First-principles data

According to rev-vdW-DF2, a sheet of SiSb2Te4 [R-3m] (2 layers) has an ionization potential of 4.62 eV.

According to DFT-HSE06, the LaCu2F6(110) surface [C2/m, no. 12] (7.4 Å film) has an ionization potential of 5.16 eV.

At the DFT-HSE06 level, the (100) surface of MgZnO2 [P-4m2] (14.6 Å film) shows an ionization potential of 6.56 eV.

At the DFT-r2SCAN level, the RbTiSe2(001) surface [C2/c, no. 15] (5.5 Å film) shows an ionization potential of 4.37 eV.

According to optPBE-vdW, the Al2O3(001) surface [C2/c, no. 15] (11.6 Å film) has an ionization potential of 6.47 eV.

At the DFT-HSE06 level, a thin (11-20)-oriented layer of BaTiF6 (about 7 Å thick, with Cl for the outermost F) shows an ionization potential of 8.98 eV.

At the HISS level, the In2MnZr2S6(010) surface [C2/m, no. 12] (10.9 Å film) (remark: not the ground state) shows an ionization potential of 5.86 eV.

At the DFT-HSE06 level, a thin (100)-oriented layer of Sr2NiO3Cl (about 8 Å thick, with Mn for the outermost Ni) shows an ionization potential of 4.86 eV.

According to DFT-PBEsol, the Tl2ZnF4(100) surface [I4/mmm, no. 139] (6.2 Å film) has an ionization potential of 5.97 eV.

At the DFT-HSE06 level, the TlCdBr3(001) surface [Pnma, no. 62] (22.8 Å film) shows an ionization potential of 6.84 eV.

According to DFT-r2SCAN, the SnGe(10-10) surface [P63mc, no. 186] (3.7 Å film, hydrogen-capped) has an ionization potential of 4.97 eV.

At the DFT-PBEsol level, the CdZnS2(110) surface [I-42d, no. 122] (4.0 Å film) shows an ionization potential of 6.06 eV.